Calculated properties

LaYInGa (space group F-43m), (110) surface, 5.3 Å film
functional: rMS-RPBEl
remark: doubtful: it includes the strain energy of another functional's geometry
surface formation energy: 0.83 J/m²

Sc5Si2Te2, (001) film, about 11 Å thick (on the ordered crystal's own axes), with Ga for the outermost Sc
functional: DFT-PBEsol
computed band-gap energy: 0.00 eV

MgRu2Ge2 (space group P4/mbm), Pt substituting for Ru, 1 in 12
functional: DFT-HSE06
remark: doubtful: it includes the strain energy of another functional's geometry
ΔE_sub: -0.04 eV

rhombohedral La₂Sc₃(112̄0) surface (space group R3̄m, No. 166), 6.8-Å-thick slab
functional: HSEsol
remark: doubtful: it includes the strain energy of another functional's geometry
surface formation energy: 1.11 J/m²

hexagonal GeN₃Sc₄ (space group P6₃/mmc, No. 194)
functional: GAM
remark: doubtful: it includes the strain energy of another functional's geometry
formation energy: -1.09 eV/atom

rhombohedral Al₃Ca₂Pt (space group R3̄m, No. 166)
functional: DFT-HSE06
DOS within ~0.4 eV of E_F: 0.363 states/eV per atom
G_VRH: 55.02 GPa
Young's modulus (Voigt–Reuss–Hill average): 134.0 GPa
second-order elastic constant C11: 149.4 GPa
second-order elastic constant C12: 41.42 GPa
second-order elastic constant C13: 41.43 GPa

tetragonal iron trigallide (space group P4₂/mnm, No. 136), N_Ga (3-fold site), substitution level 1/24
functional: DFT-PBEsol
ΔE_sub: 2.93 eV

hexagonal In₂Mg₆Zn (space group P6̄2m, No. 189)
functional: TM
DOS within ~0.4 eV of E_F: 0.401 states/eV per atom

tetragonal CaCs₄F₅ (space group I4/m, No. 87), neutral Caᵢ, 30-atom host supercell
functional: DFT-HSE06
DOS within ~0.4 eV of E_F: 0.138 states/eV per atom

Sr4PSbI2 (space group P2/m), Ge substituting for Sb, 1 in 4
functional: DFT-PBEsol
total spin moment m_s of the cell: 1 μB
largest local spin magnetic moment μ_spin: 0.398 μB

orthorhombic Ti₃V (space group Cmcm, No. 63)
functional: DFT-r2SCAN
DOS within ~0.2 eV of E_F: 1.104 states/eV per atom

chalcopyrite magnesium silicon arsenide, Ag_Si, substitution level 1/16
functional: DFT-r2SCAN
ΔE_sub: 2.93 eV

YRhAuAg (space group Pmmm), Li substituting for Ag, 1 in 8
functional: r2SCAN+SOC
ΔE_sub: -0.26 eV

CrAu5 (space group Cmmm), Co substituting for Cr, 1 in 4
functional: PBEsol+DMFT
largest long-lived d-shell local moment in the paramagnetic state: 4.472 μB
max. instantaneous d moment: 4.535 μB

TiS2 (space group I4/m), neutral S vacancy (site 2 of 2), 36-atom cell
functional: DFT-PBEsol
remark: doubtful: the moment doesn't fit the electron count, so bands are partly filled on this k-mesh
total spin moment m_s of the cell: 0.620 μB
largest local spin magnetic moment μ_spin: 0.197 μB

AgNCO (space group Cmcm), neutral N-on-C antisite, 32-atom cell, from the pure elements
functional: r2SCAN+D3(BJ)
defect formation enthalpy ΔH_f: 1.30 eV

Mo2V2S7Se (space group P1), Br substituting for S (site 1 of 7), 1 in 14
functional: MS-PBEl
remark: doubtful: it includes the strain energy of another functional's geometry
ΔE_sub: 0.00 eV

tetragonal HgSb₂(110) surface (space group I4₁/amd, No. 141), 8.2-Å-thick slab
functional: rMS-RPBEl
remark: doubtful: it includes the strain energy of another functional's geometry
surface formation energy: 0.05 J/m²

PdNi3N (space group Cm), neutral Ni vacancy (site 2 of 4), 30-atom cell, from the pure elements
functional: DFT-PBEsol
defect formation enthalpy ΔH_f: 1.49 eV

hexagonal AsBiK₆(112̄0) surface (space group P6̄m2, No. 187), 5.9-Å-thick slab
functional: DFT-HSE06
computed minimum vertical band gap: 0.393 eV

tetragonal CuIn₅ (space group I4/mcm, No. 140), Pt_Cu, substitution level 1/4
functional: DFT-HSE06
remark: doubtful: it includes the strain energy of another functional's geometry
ΔE_sub: -1.80 eV

1T-hafnium ditelluride (space group P3̄m1, No. 164), W_Hf, substitution level 1/9
functional: DFT (LDA)
DOS within ~0.4 eV of E_F: 0.405 states/eV per atom

double perovskite Ba₂CdO₆Te, neutral V_O, supercell size: 30 atoms, reference: pure elements
functional: DFT-r2SCAN
defect formation enthalpy ΔH_f: 3.71 eV

hexagonal Cu₅In(101̄0) surface (space group P6̄2m, No. 189), 4.0-Å-thick slab
functional: DFT-PBEsol
DOS within ~0.2 eV of E_F: 0.364 states/eV per atom

Sc2Te3 (space group Fddd)
functional: DFT-HSE06
formation energy: -1.47 eV/atom

monoclinic In₄PdSr (space group P2₁/m, No. 11)
functional: HISS
DOS within ~0.4 eV of E_F: 0.329 states/eV per atom

tetragonal As₂BaLi₂(100) surface (space group I4/mmm, No. 139), 13.5-Å-thick slab
functional: HSE03
electron affinity χ: 2.16 eV

tetragonal CeCo₂P₂ (space group I4/mmm, No. 139), neutral V_Ce, 25-atom host supercell
functional: OFR2
DOS within ~0.4 eV of E_F: 0.971 states/eV per atom
spin polarization around the Fermi energy: -13.40 %
total spin moment m_s of the cell: 6.014 μB
largest local spin magnetic moment μ_spin: 0.749 μB

HfTi2AlN (space group Cmcm), (110) surface, 8.9 Å film
functional: DFT-r2SCAN
⟨d_NN⟩: 2.196 Å
slab thickness d between the centres of the outermost atoms: 7.655 Å
min. internuclear distance: 1.922 Å

tetragonal CuNbRh₂ (space group P4/mmm, No. 123), neutral Nb_Cu, 32-atom host supercell
functional: r2SCAN+SOC
DOS within ~0.4 eV of E_F: 0.430 states/eV per atom

tetragonal Hf₃N₅Ti₂ (space group I4/mmm, No. 139)
functional: r2SCAN+SOC
formation energy: -1.89 eV/atom

tetragonal GeLaNNi (space group P4/nmm, No. 129), neutral V_La, supercell size: 32 atoms, reference: pure elements
functional: DFT (LDA)
remark: doubtful: it includes the strain energy of another functional's geometry
defect formation enthalpy ΔH_f: 5.24 eV